With r2SCAN, we obtain for the Hf_Zr–Hf_Zr complex in monoclinic zirconium dioxide (charge 0) (remark: such values missed their lab check) an average change in oxygen 1s binding energy from its perfect-crystal value for 2 atoms 1.3 Å from the defect center (initial-state approximation) of -0.03 eV, an average change in oxygen 1s binding energy from its perfect-crystal value for 2 atoms 2.8 Å from the defect center (initial-state approximation) of -0.02 eV, an average change in oxygen 1s binding energy from its perfect-crystal value for 2 atoms 2.9 Å from the defect center (initial-state approximation) of -0.01 eV, an average change in oxygen 1s binding energy from its perfect-crystal value for 2 atoms 3.1 Å from the defect center (initial-state approximation) of 0.02 eV, an average change in oxygen 1s binding energy from its perfect-crystal value for 2 atoms 3.3 Å from the defect center (initial-state approximation) of -0.04 eV and an average change in oxygen 1s binding energy from its perfect-crystal value for 2 atoms 3.9 Å from the defect center (initial-state approximation) of -0.02 eV.